First-principles data

Compound, Case, Functional, Remark, Result
amorphous HfO2 with 6.7×10¹⁴ OH/cm², "reaction O-H* + MoCp2H2 → O-MoH2(C5H5)* + CpH (MoCp2H2 = bis(cyclopentadienyl)dihydridomolybdenum), A = 1.19 nm² per cell", rev-vdW-DF2//r²SCAN+rVV10, r2SCAN+rVV10 missed its lab check on barriers; one patch of a glass that a learned potential made, surface reaction barrier starting from the adsorbed state 1.89 eV; transition-state energy referenced to the reactants at infinite separation 0.80 eV
clean (100) surface of TiN, "reaction InMe3 → C3H8In* + H* (by C-H scission, on the surface's metal atoms; InMe3 = trimethylindium) at a full inhibitor layer of butanethiol (bound by BuSH → C4H9S* + ½ H2; 5.6 per nm²), less one molecule per cell,, A = 1.78 nm² per cell", rev-vdW-DF2//r²SCAN+rVV10, "not checked against measurements; from a constrained structure, not a true saddle; its electronic state is in doubt; the reference layer relaxed to a lower form", surface reaction barrier starting from the adsorbed state 2.77 eV
amorphous SiO2 with 4.1×10¹⁴ OH/cm², "reaction C6H6O3P* + H* → PhPO3H2 at a full inhibitor layer of phenylphosphonic acid (bound by PhPO3H2 + OH* → PC6H6O3* + H2O; 3.4 per nm²), A = 1.45 nm² per cell", HSE06-D3(BJ)//r²SCAN+rVV10, r2SCAN+rVV10 missed its lab check on layers' densities and losses; one patch of a glass that a learned potential made; the saddle may be that of another motion; the slab has a lower form, activation barrier 2.48 eV